DFT results

Task: estimate the transition-state theory on optB88-vdW//r2SCAN+rVV10 result for the reaction O-H* + Ru(PhEt)(Et-chd) → O-Ru(PhEt)(Et-chd·H)* (Ru(PhEt)(Et-chd) = (1-ethyl-1,4-cyclohexadiene)(ethylbenzene)ruthenium) on amorphous Si2N2O with 1.7 NH2, 3.4 OH and 3.4 NH per nm² (1.18 nm² cell, gas at 10 Pa) (remark: r2SCAN+rVV10 missed its lab check on sticking probabilities; a lower path may exist; its edge-sharing tetrahedra may be unusually reactive; one patch of a glass that a learned potential made; the slab has a lower form).
Answer: Arrhenius activation energy at 250 °C, relative to the adsorbed state 1.50 eV, log10[k(250 °C)/s⁻¹] for the adsorbed precursor state reacting -2.3, log10(k_rev/s⁻¹) at 250 °C 4.8 and log10(forward TOF / s⁻¹) at 250 °C, without the back reaction -6.2

Task: estimate the HSE06-D3(BJ)//r2SCAN+rVV10 result for the reaction N-H* + Cu(hfac)2 → N-Cu(hfac)* + Hhfac (Cu(hfac)2 = bis(hexafluoroacetylacetonato)copper) on a-Si3N4 with an areal density of 4.3 per nm² for NH2 and 4.3 per nm² for NH (simulation cell cross-section 2.33 nm²) (remark: not checked against measurements; its edge-sharing tetrahedra may be unusually reactive; one patch of a glass that a learned potential made; the slab has a lower form).
Answer: adsorbed-product state energy with respect to the isolated reactants -0.31 eV, ΔE_rxn (separated reactants → separated products) 0.46 eV and ΔE_des (gaseous product) 0.77 eV

Task: estimate the rev-vdW-DF2//r2SCAN+rVV10 result for the reaction [C2H3O2]* + MoCl5 → Cl* + [C2H3O2]MoCl4* at a full inhibitor layer of acetic acid (bound by AcOH + OH* → C2H3O2* + H2O; 4.1 per nm²) on a-MoO3 with 4.1 OH/nm² (Mo native oxide model) (simulation cell cross-section 1.46 nm²) (remark: not checked against measurements; a structure isn't fully relaxed; one patch of a glass that a learned potential made; the reference layer relaxed to a lower form).
Answer: adsorbed-product state energy with respect to the isolated reactants -0.91 eV

Q: What does transition-state theory on ωB97M-V//r2SCAN+rVV10 give for the reaction Ru(acac)2(CO)2 → RuC12H14O6* (in which the surface's Si-Si bond parts; Ru(acac)2(CO)2 = bis(acetylacetonato)dicarbonylruthenium) on dimerized Si(100)-(2×1) surface saturated with one H atom per dimer atom (surface cell area 2.36 nm², p = 10 Pa) (remark: r2SCAN+rVV10 missed its lab check on sticking probabilities; with estimated vibrations)?
A: The log10 of the net rate per site in s⁻¹ at 150 °C, for this reaction in the absence of competing ones is -26.2, the log10 of the net rate per site in s⁻¹ at 250 °C, for this reaction in the absence of competing ones is -21.6, the log10 of the net rate per site in s⁻¹ at 350 °C, for this reaction in the absence of competing ones is -18.4 and the log10 of the net rate per site in s⁻¹ at 450 °C, for this reaction in the absence of competing ones is -16.1.